DFT results

According to DFT (r2SCAN), La2Ni6Zn11 (space group #155) has a magnetic moment of 0.00 μB/atom.

According to DFT (r2SCAN), Ge2LuNi2 (space group #139) has a magnetic moment of 0.00 μB/atom.

According to DFT (r2SCAN), YSc3S6 (space group C2/m) has a magnetic moment of 0.00 μB/atom.

At the r2SCAN+U level, Fe4Li3MnO8 (space group #1) shows a magnetic moment of 0.25 μB/atom.

According to DFT (r2SCAN), MnN2Si (space group #122) has a magnetic moment of 0.00 μB/atom.

According to hybrid DFT (HSE06), TlMoCl4 (space group C2/m) has a magnetic moment of 0.00 μB/atom.

According to r2SCAN+rVV10, RbCd4As3 (space group R-3m) has a magnetic moment of 0.00 μB/atom.

According to hybrid DFT (HSE06), chalcopyrite MgSiAs2 (space group I-42d) has a magnetic moment of 0.00 μB/atom.

At the DFT (r2SCAN) level, BaMnBiAs (space group I4/mmm) shows a magnetic moment of 0.00 μB/atom.

According to DFT (r2SCAN), GdO2Rb (space group #166) has a magnetic moment of 0.00 μB/atom.

At the DFT (r2SCAN) level, LiBa2PtO6 (space group Fm-3m) shows a magnetic moment of 0.00 μB/atom.

At the DFT (r2SCAN) level, GaMnSi (space group #129) shows a magnetic moment of 0.75 μB/atom.

At the HSEsol level, I3SrTl (space group #63) shows a magnetic moment of 0.00 μB/atom.

According to r2SCAN+rVV10, BaF6Ni (space group #166) has a magnetic moment of 0.00 μB/atom.

According to r2SCAN+rVV10, YWO3N (space group Pc) has a magnetic moment of 0.00 μB/atom.

At the DFT (r2SCAN) level, NbS6Th2V (space group #14) shows a magnetic moment of 0.00 μB/atom.

At the DFT (r2SCAN) level, TmAgH (space group P4/mmm) (remark: 4f moments left out) shows a magnetic moment of 0.11 μB/atom.

At the r2SCAN+rVV10 level, PbMgGe2O6 (space group C2/c) shows a magnetic moment of 0.00 μB/atom.

At the r2SCAN+rVV10 level, AsRuSc (space group #189) shows a magnetic moment of 0.00 μB/atom.

According to DFT (r2SCAN), CaLa2Cu2O6 (space group I4mm) has a magnetic moment of 0.00 μB/atom.

At the r2SCAN+U level, beta-As2Co2O7 shows a magnetic moment of 0.00 μB/atom.

At the DFT (r2SCAN) level, Ag6La4O4Se5 (space group #139) shows a magnetic moment of 0.00 μB/atom.

At the r2SCAN+U level, MgMnO6ReTc (space group #1) shows a magnetic moment of 0.50 μB/atom.

At the DFT (r2SCAN) level, BC3U3 (space group #123) shows a magnetic moment of 0.00 μB/atom.